Calculated properties

At the r²SCAN+rVV10 level, orthorhombic HZO (HfZrO4) (Cmmm) (remark: doubtful: it includes the strain energy of another functional's geometry) shows an energy relative to the Pmmn structure of 29.37 meV/atom.

At the SevenNet-0 (machine-learned potential) level, orthorhombic tantala (Ta2O5) (Cmmm) shows an energy relative to the Pmmn structure of 0.030 meV/atom.